Bi2Li2SrBaTe6 [Pm, #6] by HSE03 (remark: doubtful: it includes the strain energy of another functional's geometry) => energy of mixing from BaLiBiTe3 and SrLiBiTe3 in the P21/m structure 2.438 meV/atom